With ωB97M-V/SMD//B3LYP-D4 with no outer waters, we obtain for aqueous [TaF3(OH)2(H2O)] (octahedral, singlet) a Ta charge in Knizia's intrinsic atomic orbital scheme of 2.12 e, an IAO charge per coordinated F (avg.) of -0.55 e, an average OH ligand charge (IAO) of -0.35 e, an intrinsic atomic orbital (IAO) charge of the aqua ligand of 0.22 e and a most positive H atomic charge (IAO) of 0.453 e.
Calculations on the water-solvated [TaF(OH)4(H2O)] complex (singlet with an octahedral ligand arrangement) with ωB97M-V/SMD//B3LYP-D4 with no outer waters yield a Ta charge in Knizia's intrinsic atomic orbital scheme of 2.03 e, an IAO-derived charge of ligand F of -0.58 e, an average OH ligand charge (IAO) of -0.41 e, an intrinsic atomic orbital (IAO) charge of the aqua ligand of 0.19 e and a most positive H atomic charge (IAO) of 0.442 e.
With ωB97M-V/SMD//B3LYP-D4 with no outer waters, we obtain for the water-solvated [TaO(C6H4NO2)(OH)2(H2O)] complex (distorted octahedral, singlet, ligand bound by 1 carboxyl O and 1 ring N; ligand, in any protonation state: picolinate) a Ta charge in Knizia's intrinsic atomic orbital scheme of 1.87 e, an intrinsic atomic orbital charge on the picolinate ligand of -0.40 e, an average OH ligand charge (IAO) of -0.42 e, an intrinsic atomic orbital (IAO) partial charge of the oxo ligand of -0.78 e, an intrinsic atomic orbital (IAO) charge of the aqua ligand of 0.14 e and a most positive H atomic charge (IAO) of 0.436 e.
Calculations on the water-solvated [Ta(C4H2O4)(OH)3(H2O)] complex (octahedral, singlet, ligand bound by 2 carboxyl O; ligand, in any protonation state: maleate) with ωB97M-V/SMD//B3LYP-D4 with no outer waters yield a Ta charge in Knizia's intrinsic atomic orbital scheme of 2.00 e, an intrinsic atomic orbital charge on the maleate ligand of -1.17 e, an average OH ligand charge (IAO) of -0.34 e, an intrinsic atomic orbital (IAO) charge of the aqua ligand of 0.19 e and a most positive H atomic charge (IAO) of 0.446 e.
Calculations on aqueous [Ta(OH)4(H2O)2]⁺ (distorted octahedral, singlet) with ωB97M-V/SMD//B3LYP-D4 with no outer waters yield a Ta charge in Knizia's intrinsic atomic orbital scheme of 2.01 e, an average OH ligand charge (IAO) of -0.35 e, a mean net charge per inner-sphere water molecule in the intrinsic atomic orbital basis of 0.20 e and a most positive H atomic charge (IAO) of 0.447 e.
With ωB97M-V/SMD//B3LYP-D4 with no outer waters, we obtain for aqueous [Ta(CHO2)(OH)4(H2O)] (distorted octahedral, singlet, ligand bound by 1 carboxyl O; ligand, in any protonation state: formate) a Ta charge in Knizia's intrinsic atomic orbital scheme of 1.99 e, a partial charge of the coordinated CHO2 group in the intrinsic atomic orbital basis of -0.57 e, an average OH ligand charge (IAO) of -0.38 e, an intrinsic atomic orbital (IAO) charge of the aqua ligand of 0.10 e and a most positive H atomic charge (IAO) of 0.430 e.
Calculations on aqueous [Ta(O2)(OH)5]²⁻ (distorted pentagonal bipyramidal, singlet, ligand bound by 2 O; ligand, in any protonation state: peroxide) with ωB97M-V/SMD//B3LYP-D4 with no outer waters yield a Ta charge in Knizia's intrinsic atomic orbital scheme of 1.91 e, a partial charge of the coordinated O2 group in the intrinsic atomic orbital basis of -1.12 e, an average OH ligand charge (IAO) of -0.56 e and a most positive H atomic charge (IAO) of 0.383 e.
Calculations on the monoanion [Ta(O2)3(H2O)2]⁻ in water solution (distorted dodecahedral, singlet, ligand bound by 6 O; ligand, in any protonation state: peroxide) with ωB97M-V/SMD//B3LYP-D4 with no outer waters yield a Ta charge in Knizia's intrinsic atomic orbital scheme of 1.89 e, an average O2 ligand charge (IAO) of -1.09 e, a mean net charge per inner-sphere water molecule in the intrinsic atomic orbital basis of 0.19 e and a most positive H atomic charge (IAO) of 0.446 e.
With ωB97M-V/SMD//B3LYP-D4 with no outer waters, we obtain for the water-solvated [Ta(NH2O)(OH)4(H2O)] complex (distorted pentagonal bipyramidal, singlet, ligand bound by 1 O on N and 1 amine N; ligand, in any protonation state: hydroxylamine) a Ta charge in Knizia's intrinsic atomic orbital scheme of 1.91 e, a partial charge of the coordinated NH2O group in the intrinsic atomic orbital basis of -0.27 e, an average OH ligand charge (IAO) of -0.45 e, an intrinsic atomic orbital (IAO) charge of the aqua ligand of 0.17 e and a most positive H atomic charge (IAO) of 0.436 e.